HSEsol predicts that Sr2Au2Al(100) surface [Fdd2, orthorhombic] (5.4 Å thick layer) has a work function of 2.87 eV.
hybrid DFT (HSE06) predicts that the point defect Ga_Sn in Sn2Ge5Si5 [P-4m2, tetragonal] (1 of 4 replaced) has a calculated widest gap near the Fermi level of 0.527 eV and a calculated gap between filled and empty levels of 0.000 eV.